Simulation summary

Task: estimate the r2SCAN result for monoclinic LiCu2F4 in #11.
Answer: minimum Li–F interatomic distance 1.92 angstrom and minimum Cu–F interatomic distance 1.94 angstrom